{"formula": "strontium molybdenum trioxide", "sg": "Imma", "xc": "r²SCAN", "magnetic moment per atom [Bohr magnetons per atom]": 0.0}
{"formula": "MnScTiO5", "sg": "P-1", "xc": "r²SCAN+U", "theoretical density [g/cc]": 4.32, "E_hull (compound itself excluded from the hull) [meV per atom]": 15}